Compound  Case  Method  Energy of substitution [eV]
rutile germania  hydrogen-for-oxygen substitution (H_{O}), 1 in 16  DFT-PBEsol  4.82